Computed values

Crystal & Space group & Method & Result \\
\hline
Rb4Hf5O12 & P-3m1 & HSEsol & theoretical E_g (direct) 5.19 eV; theoretical electronic band gap E_g with SOC included 5.19 eV; calculated density 7.86 g/cm³; energy relative to the most stable decomposition products -2 meV atom⁻¹ \\
KCa(CO₃)F & P-6m2 & DFT-HSE06 & theoretical E_g (direct) 6.17 eV \\